DFT results

(101)-oriented α-cristobalite SiO2 with 4.9 single surface silanol groups per square nanometer, etch step (*O)3SnF + HF(g) → (*O)2SnF2···*OH (HF adding across the Sn-O back bond; Sn in place of the reacting Si atom), lateral cell size: 1.63 nm² / transition-state theory on HSE06-D3(BJ)//r2SCAN+rVV10 with a CCSD(T) cluster correction (remark: r2SCAN+rVV10 missed its lab check on barriers) / log10 of the rate of crossing the barrier in s⁻¹ (from the gas at 1 Torr, per free site, 25 °C): 4.5 / log10 of the rate of crossing the barrier in s⁻¹ (from the gas at 1 Torr, per free site, 250 °C): 3.5 / log10 of the rate of crossing the barrier in s⁻¹ (from the gas at 1 Torr, per free site, 600 °C): 3.1
Si(100)-(2×1), with one H on each dimer atom, etch step (*Si)2(*SiH)Si(CH3) + H2O(g) → (*Si)2Si(CH3)(OH) + *SiH2 (H2O breaking the Si-Si dimer bond), 1.18 nm² cell / transition-state theory on HSE06-D3(BJ)//r2SCAN+rVV10 (remark: r2SCAN+rVV10 missed its lab check on barriers) / log10 of the rate of crossing the barrier in s⁻¹ (from the gas at 1 Torr, per free site, 25 °C): -21.5 / log10 of the rate of crossing the barrier in s⁻¹ (from the gas at 1 Torr, per free site, 250 °C): -11.4 / log10 of the rate of crossing the barrier in s⁻¹ (from the gas at 1 Torr, per free site, 600 °C): -5.9 / log10 of the rate constant of crossing the barrier in s⁻¹ (from the adsorbed state, 25 °C): -15.3 / log10 of the rate constant of crossing the barrier in s⁻¹ (from the adsorbed state, 250 °C): -4.3
otherwise H-covered Si(001)-2×1, reaction SiHCl3(g) → SiHCl2* + Cl* (dissociative adsorption; SiHCl2 goes to the Ge atom and Cl to the Si atom) at the two atoms of one dimer (bare Si and bare Ge), 2.36 nm² cell / transition-state theory on rev-vdW-DF2//r2SCAN+rVV10 (remark: r2SCAN+rVV10 missed its lab check on barriers) / log10 of the rate of crossing the barrier in s⁻¹ (from the gas at 1 Torr, per free site, 400 °C): 1.3 / log10 of the rate of crossing the barrier in s⁻¹ (from the gas at 1 Torr, per free site, 600 °C): 1.3 / log10 of the rate of crossing the barrier in s⁻¹ (from the gas at 1 Torr, per free site, 800 °C): 1.4 / log10 of the rate of crossing the barrier in s⁻¹ (from the gas at 1 Torr, per free site, 1000 °C): 1.4 / log10 of the rate constant of crossing the barrier in s⁻¹ (from the adsorbed state, 400 °C): 9.7 / log10 of the rate constant of crossing the barrier in s⁻¹ (from the adsorbed state, 600 °C): 10.1